Simulation summary

Q: What does r²SCAN+rVV10 give for Rb$_{2}$PtSe$_{2}$ in Immm, no. 71?
A: The orientation-averaged dn/dp is 15.66 10⁻³ per GPa, the largest stress-optical coefficient is 33.5 per TPa, the maximum acousto-optic figure of merit M$_{2}$ for longitudinal waves is 30.36 10⁻¹⁵ s³/kg and the maximum Brillouin figure of merit n⁷p²/(ρv) is 579.5 10⁻⁹ m² s/kg.